V2OF5 (P1, triclinic) was studied in r²SCAN+U, where its volume per atom equals 12.5 Å³/atom. Cs2SiSe4 (C2/m, monoclinic) was studied in r²SCAN+rVV10, where its avg. Bader vol. (Cs) equals 39.2 Å3, its avg. Bader vol. (Si) equals 8.4 Å3 and its avg. Bader vol. (Se) equals 38.6 Å3. Within r2SCAN, AgMgAsO4 (I-4, tetragonal) is found to have a density of states effective mass for electrons of 0.43 m0, an effective density of states at the conduction band edge at room temperature of 7.1e+18 cm^-3, an energy separation between the two lowest conduction bands of 4.83 eV, a m_h of 9.2 m0, an effective hole mass for density of states calculations of 17 m0 and an effective valence band density of states (300 K) of 1.8e+21 cm^-3. Within r²SCAN+rVV10, NaCHN4·H2O (Pmma, orthorhombic) is found to have a minimum oxygen–hydrogen bond distance d_min of 0.98 Å, a minimum carbon–hydrogen bond distance d_min of 1.08 Å, a shortest N–N distance of 1.30 Å, a minimum carbon–nitrogen bond distance d_min of 1.33 Å and a minimum sodium–oxygen bond distance d_min of 2.35 Å.